First-principles data

compound & case & theory & mag. moment on the WCl (atomic spheres, 176.33 fs) [μB] & mag. moment on the WCl (atomic spheres, 241.58 fs) [μB] & mag. moment on the WCl (atomic spheres, 330.89 fs) [μB] \\
\hline
initially bare W(110), then modified (added Cl: 7.1 per nm²) & recoil ejection of WCl from the surface, kick along the outward normal to the group WCl as a whole with ligands that it shared with its neighbours, which has 10 W-W, 1 W-Cl and 2 Cl-W bonds to the surface and whose W lies 1.93 Å below the highest atom, 0.85 nm² cell at 0 K, one trajectory after a recoil of 12.68 eV & r²SCAN molecular dynamics & 3.63 & 3.92 & 4.00 \\